Computed values

At the rev-vdW-DF2 level, B-doped Mo(110) (one substitutional dopant, site 2.1 Å below the surface) shows a B height above the topmost atoms of the clean surface of -2.76 angstrom, a distance of B from the ideal lattice position of 0.66 angstrom, a minimum B–Mo interatomic distance of 2.16 angstrom, a Bader charge on B of -0.70 e and a maximum displacement of the host atoms of 1.13 angstrom.
According to r2SCAN, crystalline InGaZnO4 (R3m) containing 7.7×10²⁰ cm⁻³ of substitutional Hf on 6.25% of the In positions (crystal with Ga and Zn in separate layers, periodic array of neutral dopants, at the undoped r2SCAN lattice, site symmetry 3m, no spin-orbit coupling) (remark: the same calculation in HSE06 missed its lab check; another form is close in energy, and other methods may prefer it) has a theoretical ΔEg on doping (host-like band edges) of 0.021 eV.
According to LDA on r2SCAN+rVV10 geometries, a freestanding (111)-oriented Hf0.5Zr0.5O2 thin film 5 cation layers thick, cut from the ferroelectric orthorhombic Pca2_1 phase (P ∥ c, alternating Hf/Zr planes, 1×2 cell, 3 adsorbed F⁻ (+ face) and 3 O → F (− face) per 91 Å²) (remark: not checked against measurements) has a bulk energy of the parent phase with respect to monoclinic P21/c bulk of 43.3 meV per cation and a vacuum-level shift on going from the negatively to the positively polarised face of 0.52 eV.
According to r2SCAN, interstitial O in amorphous In-Ga-Zn oxide (In:Ga:Zn = 3:2:1) (at a site where it rests at charge 0 as a peroxide ion, with O bonded to Ga at 1.93 Å, In at 2.28 Å, and O bonded to In at 2.25 Å, Fermi level at the conduction band minimum, against ½O2) (remark: a learned potential made the glass; not checked against measurements, and a related check on crystals missed; one site in one model) has a charged-state formation energy (q = -2) of -0.65 eV.